## Ga4AgBa3 (Pmmn, #59)
DFT (r2SCAN) results
average Ba Bader charge: 1.18 e
average Ag Bader charge: -0.70 e
average Ga Bader charge: -0.71 e

## CoY2S (Cmcm, #63)
DFT (r2SCAN) results
average Y Bader charge: 1.60 e
average Co Bader charge: -1.46 e
average S Bader charge: -1.73 e

## Ni2FeGa (P4/mmm)
DFT (r2SCAN) results
average Ni Bader charge: -0.32 e
average Fe Bader charge: 0.39 e
average Ga Bader charge: 0.25 e

## Sn9Ag2Ba3 (Immm, #71)
DFT (r2SCAN) results
average Ba Bader charge: 1.23 e
average Ag Bader charge: -0.28 e
average Sn Bader charge: -0.35 e

## Y6P5S (C2/m, #12)
DFT (r2SCAN) results
average Y Bader charge: 1.85 e
average P Bader charge: -1.92 e
average S Bader charge: -1.52 e

## C8H7BrO (Cc, #9)
r2SCAN+rVV10 results
average C Bader charge: 0.09 e
average H Bader charge: 0.07 e
average O Bader charge: -1.20 e
average Br Bader charge: -0.05 e

## AlZn3Au4Ca2 (P-4m2, #115)
DFT (r2SCAN) results
average Ca Bader charge: 1.48 e
average Au Bader charge: -1.34 e
average Zn Bader charge: 0.27 e
average Al Bader charge: 1.58 e

## Hf4GeSiC2 (P-6m2, #187)
DFT (r2SCAN) results
average Hf Bader charge: 1.71 e
average Ge Bader charge: -1.18 e
average Si Bader charge: -1.23 e
average C Bader charge: -2.22 e

## AuCa6Sb2 (P-62m, #189)
r2SCAN+rVV10 results
average Ca Bader charge: 1.31 e
average Au Bader charge: -3.34 e
average Sb Bader charge: -2.26 e

## NpO2Br (P2_1/m, #11)
r2SCAN+rVV10 results
average Np Bader charge: 2.67 e
average O Bader charge: -1.07 e
average Br Bader charge: -0.53 e

## Tl2Se2O5 (P1)
DFT (r2SCAN) results
average Tl Bader charge: 0.80 e
average Se Bader charge: 2.00 e
average O Bader charge: -1.12 e

## C11H8Cl2CuN2O (P-1, #2)
r2SCAN+rVV10 results
average N Bader charge: -1.31 e
average H Bader charge: 0.11 e
average Cu Bader charge: 1.06 e
average C Bader charge: 0.28 e
average O Bader charge: -1.17 e
average Cl Bader charge: -0.63 e